{"formula": "m-zirconium dioxide", "case": "Hf_Zr–Y_Zr complex, charge +1, spin 1, about C1 symmetry, nucleus: Zr with 7 O at 2.09 to 2.18 Å, 2.18 Å from the atom with the most spin", "xc": "DD-PBE0 on HSE06 geometries", "remark": "the sign means little, as η is near 1", "quadrupole interaction constant eQV_zz/h for zirconium-91 [MHz]": 22.5}
{"formula": "a-In2O3", "case": "O atom (bonded to 4 In; 3.28 Å from the defect) at interstitial H (charge -1; as a hydroxyl; nearest metals In at 2.6 Å, In at 2.7 Å, In at 2.9 Å, In at 3.2 Å and In at 3.2 Å)", "xc": "r2SCAN", "remark": "not checked against measurements; a learned potential made the glass; metals trap two of the electrons, and in HSE06 such forms are almost never as stable as charge +1; includes a lasting rearrangement of the glass; without the cell's charged background, about 0.2 eV higher per unit of positive charge; with the core hole its sign may differ", "ΔE_B(O 1s, initial state) with respect to the pristine-film O average [eV]": 0.22, "initial-state O 1s core-level shift (CLS) from the same atom's binding energy in the pristine structure [eV]": 0.23}
{"formula": "a-In-Ga-O (cation ratio In:Ga = 3:1)", "case": "O atom (bonded to 3 In and 1 Ga; 3.56 Å from the defect) at an O vacancy (charge 0; the missing O was bonded to 3 In and 1 Ga; nearest metals Ga at 1.6 Å, In at 2.0 Å, In at 2.3 Å, In at 2.7 Å and Ga at 3.4 Å)", "xc": "HSE06 on r2SCAN geometries", "remark": "such values missed their lab check; a learned potential made the glass; it may ionize in a larger cell", "electric quadrupole coupling constant C_Q of the O-17 nucleus [MHz]": 2.67}
{"formula": "gas-phase formation of Hf(CH3O)(NH2)3 and CH3OH from Hf(CH3O)2(NH2)2 and NH3 by protonolysis", "xc": "ωB97X-D3(BJ)", "Hf–N internuclear separation for the new bond in the first-listed product [Å]": 2.05, "Mayer bond order (MBO) of the newly formed Hf–N bond in the first product": 1.07, "q_Hf (Hirshfeld, product 1) [e]": 0.80, "distance between the newly bonded H and O atoms in the second product [Å]": 0.96, "H–O Mayer bond order in the second product (new bond)": 0.98}
{"formula": "Al2SiO5-on-GaN heterostructure with (0001) substrate orientation", "case": "N atom (bonded to 1 Ge at 1.90 Å and 3 Ga at 1.98 to 2.00 Å; bonded to the added Ge; 1.5 Å into the GaN from the interface at the Ga face (0001) of GaN) at a Ga dangling bond (backed by three N) with Ge in place of the Ga (charge +1; spin moment 1 μB; 0.9 Å into the GaN from the interface at the Ga face (0001) of GaN) in a stack", "xc": "r2SCAN ΔSCF on HSE06 geometries", "remark": "atoms' shifts narrowly missed their lab check; one small model of the interface; the mean of any spin-split line", "defect-induced shift in the N 1s binding energy of the same atom [eV]": 0.91}
{"formula": "initially bare Si0.5Ge0.5(100)-p(2×2) with buckled dimers after adsorption of 13.1 H per nm²", "case": "1.23 nm^2 surface supercell", "xc": "r2SCAN+rVV10", "remark": "a rebuilt layer, which a real surface needn't reach; one random arrangement of the alloy", "Bader charge state (average net charge) of newly added H attached to 1 Si [e]": -0.68, "d(H-Si), mean for added H bonded to 1 Si [Å]": 1.487}
{"formula": "the aqueous cleavage of the Ge-Si bond of Ge(OH)-Si at a corner of a ten-atom cage cut from silicon and capped with H, as on a (111) face, with Si elsewhere (a cluster model of SiGe) by HF", "case": "3 further explicit waters, etchant at 1 mol/L, direct path with no adduct", "xc": "B3LYP-D4/C-PCM", "remark": "this method missed its lab check; ωB97M-V's barriers for Ge and SiGe are far above those from measured etch rates", "ΔG(lower → upper point) at T = 25 °C using the barrier-determining pair from ωB97M-V [kJ/mol]": 157.6}
{"formula": "Bi impurity at the Sigma 11 (332) symmetric tilt boundary about [1-10] in fcc Cu", "case": "lowest-energy site, one solute atom per 1.20 nm²", "xc": "r2SCAN", "smallest Bi-Cu spacing around the Bi solute [Å]": 2.65, "Bader charge on the Bi solute atom [e]": 0.16, "Voronoi atomic volume of segregated Bi [Å³]": 15.1}
{"formula": "Si(111) whose top-layer Si atoms each carry one Cl", "case": "etch step F(g) → F (on the site's own Si), with none of the surface's bonds parted (the first reaction of F• near the Si-Si back bond of (*Si)3SiCl), 1.15 nm^2 surface supercell", "xc": "HSE06-D3(BJ)//r2SCAN+rVV10", "remark": "this method missed its lab check on barriers; another bond may react more easily; its electronic state is in doubt; semilocal DFT tends to lower or remove radicals' barriers; the etchant has already bound at the start; the saddle covers only part of the step; the saddle may be that of another motion", "E_a,rev [eV]": 0.40}
{"formula": "InGaZnO4 (IGZO)", "sg": "P2/m, #10", "case": "W_Ga, Ga and Zn ordered in rows, charge +2, spin 1/2, about Cs symmetry, nucleus: W with 5 O at 1.84 to 2.11 Å, part of the defect and with the most spin", "xc": "DD-PBE0 on HSE06 geometries", "remark": "sensitive to the k-mesh", "∫(ρ↑ − ρ↓) dV over the atom's Voronoi cell [electrons]": 0.720}
{"formula": "α-cristobalite SiO2(101) slab with 4.9 single Si–OH groups per square nanometer of surface", "case": "reaction O-Zr(NEtMe)3* + H → O-Zr(NEtMe)2(NMeCHMe)* + H2 (hydrogen abstraction by a radical; following O-H* + Zr(NEtMe)4 → O-Zr(NEtMe)3* + HNEtMe; the grafted Zr is bonded to one O and one OH of the surface), slab area 1.63 nm² per cell", "xc": "HSE06-D3(BJ)//r2SCAN+rVV10", "remark": "not checked against measurements; the saddle may be that of another motion", "reaction barrier with respect to the adsorbed initial state [eV]": -0.05, "energy of the transition state with respect to the infinitely separated reactants [eV]": 0.00, "transition-state energy relative to the adsorbed products [eV]": 0.68, "overall ΔE‡ including the desorption step (greatest rise from any state to any that follows it) [eV]": 0.05}
{"formula": "hydroxylated β-Ga2O3(010) with 5.8 terminal and 5.8 bridging OH/nm²", "case": "reaction OH* + phenol → OPh* + H2O (surface group's replacement), periodic surface cell, 1.37 nm²", "xc": "HSE06-D3(BJ)//r2SCAN+rVV10", "remark": "not checked against measurements", "ΔE_ads before reaction (negative if bound) [eV]": -1.03, "energy change on going from the separated reactants to the separated products [eV]": -0.27, "reaction energy ΔE, separated reactants → separated products, at the most favorable site found [eV]": -0.43, "reaction energy from separated reactants to adsorbed products, before desorption [eV]": -0.65, "desorption energy of the volatile product [eV]": 0.38}